First-principles data

Calculations on the gas-phase dissociation TiCl3(OSiMe3) → TiCl3 + OSiMe3 with PBE0-D3(BJ)//ωB97X-D3(BJ) (remark: not checked against measurements) yield a bond cleavage energy at 0 K of 4.69 eV.

Calculations on the gas-phase dissociation nPrCHO → CH2CH2CHO + CH3 (parent molecule: butanal) with r2SCAN-D4//ωB97X-D3(BJ) (remark: not checked against measurements) yield a bond cleavage energy at 0 K of 3.39 eV.

Calculations on the gas-phase dissociation InCl2(OtBu) → InCl(OtBu) + Cl with ωB97M-V//ωB97X-D3(BJ) (remark: not checked against measurements) yield a bond cleavage energy at 0 K of 3.77 eV.

Calculations on the gas-phase dissociation SH(NEt2) → SH + NEt2 with r2SCAN-D4//ωB97X-D3(BJ) (remark: not checked against measurements) yield a bond cleavage energy at 0 K of 2.24 eV.

Calculations on the gas-phase dissociation AuCl(CNMe) → AuCl + CNMe (CNMe: methyl isocyanide) with PBE0-D3(BJ)//ωB97X-D3(BJ) (remark: not checked against measurements) yield a bond cleavage energy at 0 K of 2.94 eV.

With ωB97M-V//ωB97X-D3(BJ), we obtain for the gas-phase dissociation BMe(OtBu) → B(OtBu) + CH3 (remark: not checked against measurements) a bond cleavage energy at 0 K of 2.23 eV.

With B2GP-PLYP-D3(BJ)//ωB97X-D3(BJ), we obtain for the removal of one iodine atom from an isolated GeCl3I molecule to leave GeCl3 (remark: not checked against measurements) a bond cleavage energy at 0 K of 2.57 eV.

With B2GP-PLYP-D3(BJ)//ωB97X-D3(BJ), we obtain for gas-phase Al(CF3)3 fragmentation yielding Al(CF3)2 and CF3 (remark: not checked against measurements) a bond cleavage energy at 0 K of 3.11 eV.

With CCSD(T)//ωB97X-D3(BJ), we obtain for gas-phase CH2FCH2 fragmentation yielding CH2F and CH2 (parent molecule: 2-fluoroethyl radical) (remark: not checked against measurements) a bond cleavage energy at 0 K of 4.25 eV.

With CCSD(T)//ωB97X-D3(BJ), we obtain for the C–O bond in gas-phase CO (remark: not checked against measurements) a bond cleavage energy at 0 K of 11.00 eV.

With B2GP-PLYP-D3(BJ)//ωB97X-D3(BJ), we obtain for the gas-phase dissociation GeH3(NMe2) → GeH3 + NMe2 (remark: not checked against measurements) a bond cleavage energy at 0 K of 3.06 eV.

Calculations on the gas-phase dissociation GaBr3(C2H4) → GaBr2(C2H4) + Br with r2SCAN-D4//ωB97X-D3(BJ) (remark: not checked against measurements) yield a bond cleavage energy at 0 K of 3.38 eV.

Calculations on the removal of one chlorine atom from an isolated WFCl molecule to leave WF with r2SCAN-D4//ωB97X-D3(BJ) (remark: not checked against measurements; includes a large, rough spin-orbit shift; a ground state's spin is unsure) yield a bond cleavage energy at 0 K of 4.48 eV.

Calculations on the gas-phase dissociation RhCp(C2H4)2 → RhCp(C2H4) + C2H4 with B2GP-PLYP-D3(BJ)//ωB97X-D3(BJ) (remark: not checked against measurements) yield a bond cleavage energy at 0 K of 1.88 eV.

Calculations on the gas-phase dissociation BEtCl2 → BCl2 + C2H5 with ωB97M-V//ωB97X-D3(BJ) (remark: not checked against measurements) yield a bond cleavage energy at 0 K of 4.47 eV.

Calculations on the gas-phase dissociation ZrCl3(dmp) → ZrCl2(dmp) + Cl (dmp: 3-dimethylaminopropyl) with PBE0-D3(BJ)//ωB97X-D3(BJ) (remark: not checked against measurements) yield a bond cleavage energy at 0 K of 4.84 eV.

With ωB97M-V//ωB97X-D3(BJ), we obtain for the removal of one sulfur atom from an isolated VS2 molecule to leave VS (remark: not checked against measurements; unsure, as CCSD(T) disagrees) a bond cleavage energy at 0 K of 3.81 eV.

Calculations on the removal of one chlorine atom from an isolated InCl(OH) molecule to leave In(OH) with B2GP-PLYP-D3(BJ)//ωB97X-D3(BJ) (remark: not checked against measurements) yield a bond cleavage energy at 0 K of 1.90 eV.

With B2GP-PLYP-D3(BJ)//ωB97X-D3(BJ), we obtain for the Pd + OH dissociation channel of the isolated Pd(OH) molecule (remark: not checked against measurements) a bond cleavage energy at 0 K of 2.20 eV.

Calculations on the gas-phase dissociation HO2 → O2 + H (parent molecule: hydroperoxyl radical) with B2GP-PLYP-D3(BJ)//ωB97X-D3(BJ) (remark: not checked against measurements) yield a bond cleavage energy at 0 K of 1.86 eV.

Calculations on the gas-phase dissociation GaMe2(OPh) → GaMe(OPh) + CH3 with B2GP-PLYP-D3(BJ)//ωB97X-D3(BJ) (remark: not checked against measurements) yield a bond cleavage energy at 0 K of 3.18 eV.

With B2GP-PLYP-D3(BJ)//ωB97X-D3(BJ), we obtain for the gas-phase dissociation Ti(NH2)3(NMe2) → Ti(NH2)2(NMe2) + NH2 (remark: not checked against measurements) a bond cleavage energy at 0 K of 3.81 eV.

Calculations on the gas-phase dissociation MoCl3(OMe) → MoCl2(OMe) + Cl with B2GP-PLYP-D3(BJ)//ωB97X-D3(BJ) (remark: not checked against measurements) yield a bond cleavage energy at 0 K of 3.46 eV.

Calculations on the gas-phase dissociation SiCpCl → SiCl + Cp with B2GP-PLYP-D3(BJ)//ωB97X-D3(BJ) (remark: not checked against measurements) yield a bond cleavage energy at 0 K of 3.22 eV.

Calculations on the gas-phase dissociation C2F3I → CF2CI + F (parent molecule: trifluoroiodoethylene) with B2GP-PLYP-D3(BJ)//ωB97X-D3(BJ) (remark: not checked against measurements) yield a bond cleavage energy at 0 K of 4.83 eV.

Calculations on the gas-phase dissociation RhI(CO)2 → Rh(CO)2 + I with PBE0-D3(BJ)//ωB97X-D3(BJ) (remark: not checked against measurements) yield a bond cleavage energy at 0 K of 2.67 eV.

With B2GP-PLYP-D3(BJ)//ωB97X-D3(BJ), we obtain for the gas-phase dissociation SnCl3(SMe) → SnCl3 + SMe (remark: not checked against measurements) a bond cleavage energy at 0 K of 2.75 eV.

With ωB97M-V//ωB97X-D3(BJ), we obtain for gas-phase CH2CHO fragmentation yielding HCO and CH2 (parent molecule: vinoxy radical) (remark: not checked against measurements) a bond cleavage energy at 0 K of 4.28 eV.

Calculations on the removal of one hydrogen atom from an isolated GeH2F2 molecule to leave GeHF2 with CCSD(T)//ωB97X-D3(BJ) (remark: not checked against measurements) yield a bond cleavage energy at 0 K of 3.62 eV.

Calculations on the gas-phase dissociation InMe2(acac) → InMe2 + acac (acac: acetylacetonato) with ωB97M-V//ωB97X-D3(BJ) (remark: not checked against measurements) yield a bond cleavage energy at 0 K of 4.11 eV.

With CCSD(T)//ωB97X-D3(BJ), we obtain for the removal of one chlorine atom from an isolated SnCl2(NH2) molecule to leave SnCl(NH2) (remark: not checked against measurements) a bond cleavage energy at 0 K of 1.85 eV.

Calculations on the removal of one iodine atom from an isolated WI3 molecule to leave WI2 with CCSD(T)//ωB97X-D3(BJ) (remark: not checked against measurements) yield a bond cleavage energy at 0 K of 3.00 eV.